Compound & Case & Functional & Remark & Stable charge state at the VBM of Al0.25Ga0.75N [e] & Stable charge state for the Fermi level at the Al0.25Ga0.75N conduction band minimum [e] \\
\hline
an N vacancy with added H near the interface of Al2O3 on Al0.25Ga0.75N(0001) & 1.5 Å into the Al0.25Ga0.75N from interface 1, the Ga face, (0001), of Al0.25Ga0.75N against Al2O3 & r2SCAN & one site in one model; shallow levels aren't counted; the passivant doesn't stay bonded at the defect; includes a wider rearrangement of the stack; its depth differs with its charge & 4 & 0.00 \\
N_O near the SiO2/Al0.25Ga0.75N polar-face interfaces & 2.1 Å on the SiO2 side of interface 2 (N-face Al0.25Ga0.75N(000-1)/a-SiO2), 1 Ga + 1 Si coordinated site & TASK & one site in one model; shallow levels aren't counted & 2 & -1 \\